Computed values

[r2SCAN+rVV10] hydroxylated α-Al2O3(0001) surface with 15.3 bridging OH groups per nm², band of the rock of CH3 bonded to Si (mixed with the antisymmetric Si-C stretch of CH3 bonded to Si; the 3rd highest in wavenumber of 3 such; 2 modes per cell) at the reacting site before the step O-SiMe3* + Al2Me6 → O-Al2Me5* + SiMe4 (earlier: SiMe3(NMe2) binds at O-H and loses NMe2 as HNMe2), slab model with a cell area of 1.4 nm² (remark: not checked against measurements): integrated IR absorption intensity per cell, polarised along the surface normal = 11 km/mol
[DD-r2SCAN] beta-gallium oxide, complex formed by substitutional zinc on the gallium site and substitutional zinc on the gallium site, lowest-energy configuration for each charge state (remark: its two charges lie on unlike sites or axes; not checked against measurements): trap level E_t − E_v (0/-1) = 1.69 eV, pressure coefficient of the energy separation from the VBM up to the (0/-1) level = -12 meV/GPa, shift per unit pressure of the (0/-1) trap depth measured from the conduction band edge, E_C − E_T = 57 meV/GPa
[PBEsol on HSE06 geometries] Al2O3 layer on the (0001) surface of Al0.25Ga0.75N, Ga dangling bond (backed by three N) with added OH (charge 0; 0.3 Å into the amorphous Al2O3 from the interface at the Ga face (0001) of Al0.25Ga0.75N; nearest its centre are O at 0.6 Å, H at 1.1 Å and Ga at 1.4 Å) in a stack (remark: atoms' shifts narrowly missed their lab check; one small model of the interface; the glass has partly ordered): Al 2p ΔBE due to the defect (initial state, single atom, r = 3.6 Å from the defect centre) = -0.19 eV, Al 2p ΔBE due to the defect (initial state, single atom, r = 3.7 Å from the defect centre) = -0.14 eV, O 1s ΔBE due to the defect (initial state, single atom, r = 3.8 Å from the defect centre) = 0.12 eV, Ga 2p ΔBE due to the defect (initial state, single atom, r = 4.1 Å from the defect centre) = 0.11 eV, Al 2p ΔBE due to the defect (initial state, single atom, r = 4.2 Å from the defect centre) = 0.03 eV, Ga 2p ΔBE due to the defect (initial state, single atom, r = 4.2 Å from the defect centre) = 0.10 eV
[RPBE+D4] bulk diffusion of Cu in Ru (remark: the same calculation in r2SCAN missed its lab check): Arrhenius activation energy for diffusion, including any point-defect formation term = 5.17 eV
[DFT (r2SCAN)] 2H-MoS2 in P63/mmc, Nb on Mo's site next to a vacancy of S, 2H polytype, at the measured lattice, charge -1 (remark: such values missed their lab check, which had only other elements): S 2p ΔBE (initial state, defective minus perfect crystal, 2-atom average at 4.0 Å from the defect center) = -0.37 eV, Mo 3d ΔBE (initial state, defective minus perfect crystal, 2-atom average at 4.1 Å from the defect center) = -0.46 eV
[DFT (r2SCAN)] amorphous mixed oxide of indium, gallium and zinc in the atomic proportions 1:2:1, Ga atom (bonded to 5 O; 3.76 Å from the defect) at an O vacancy (charge 0; the missing O was bonded to 1 In and 2 Ga; nearest metals Ga at 1.4 Å, Ga at 1.5 Å, In at 3.3 Å, In at 3.4 Å and Ga at 3.5 Å) (remark: not checked against measurements; a learned potential made the glass; includes a lasting rearrangement of the glass; with the core hole its sign may differ): ΔE_B(Ga 1s, initial state) with respect to the pristine-film Ga average = -0.35 eV, Ga 1s binding energy shift without final-state effects, relative to the same atom in the absence of the defect = 0.13 eV
[DD-r2SCAN] diamond cubic silicon, complex formed by a substitutional carbon impurity and a substitutional platinum impurity, total magnetization (μB): 0 for q = 0, 1 for q = -1 (remark: such values missed their lab check): energy released on relaxing charge state 0 from the equilibrium geometry of charge state -1 to its own = 0.11 eV, Huang–Rhys factor in charge state 0, starting from the geometry of charge state -1 = 4.8, ħΩ (charge 0, 0/-1 configuration coordinate) = 22 meV, energy released on relaxing charge state -1 from the equilibrium geometry of charge state 0 to its own = 0.10 eV, Huang–Rhys factor in charge state -1, starting from the geometry of charge state 0 = 4.7, ħΩ (charge -1, 0/-1 configuration coordinate) = 22 meV
[harmonic transition-state theory on optB88-vdW//rev-vdW-DF2] reaction AlH3(N(CH3)3)* → AlH2(N(CH3)3)* + H* on Al/Ir-terminated IrAl(110) precovered with 15.6 Ir per nm², periodic surface cell of 1.02 square nanometres (remark: the same calculation in rev-vdW-DF2 missed its lab check on clean surfaces' barriers; a bond is so stretched that an adsorbate may be little more than its pieces; an adsorbed state may be short-lived; it may split as it lands; may be too fast, as any rise to the separated fragments isn't counted): log10 of the forward rate coefficient in s⁻¹ at 200 °C = 12.3, log10 of the forward rate coefficient in s⁻¹ at 300 °C = 12.4, log10 of the forward rate coefficient in s⁻¹ at 400 °C = 12.5
[DD-r2SCAN] wurtzite GaN in P63mc, Be on Ga's site next to F on N's site, net spin 1 μB at charge 0 and 0 μB at charge -1 (remark: one charge is never the lowest (negative U); such values missed their lab check): emission FWHM at 0 K for hole capture in charge state -1 = 0.47 eV
[r2SCAN+rVV10//rev-vdW-DF2] CCF2* → CCF* + F* on Ir(100) (remark: the same calculation in rev-vdW-DF2 missed its lab check): barrier height from the adsorbed reactant to the transition state = 0.71 eV
[BEEF-vdW on rev-vdW-DF2 geometries] clean rutile TiO2 (110) surface, ordered monolayer of the phosphonic acid C11H26NO3P (R-PO(OH)2 → RPO3H* + H*, R = 11-aminoundecyl, H* on a surface anion), Γ = 3.49 molecules nm⁻², 2/cell (remark: not checked against measurements; sensitive to the slab's thickness; protons moved, so the layer isn't quite the equation's product): energy of reaction per attached molecule starting from the unfunctionalised substrate and the gas (negative if downhill) = -2.52 eV
[r2SCAN+rVV10//rev-vdW-DF2] reaction Cu(hfac)(cod)* → Cu(CF3C(O)CC(CF3)O)(cod)* + H* on Al-terminated θ-CuAl2(001) precovered with 13.7 H per nm², 1.83 nm² cell, cod: 1,5-cyclooctadiene, hfac: hexafluoroacetylacetonate (remark: the same calculation in rev-vdW-DF2 missed its lab check on clean surfaces' barriers; the surface itself rearranges; the layer rearranges into a higher form than its reference, and a lower one may exist; may include a further rebuilding of the surface): saddle-point energy with respect to the gaseous reactant = 0.04 eV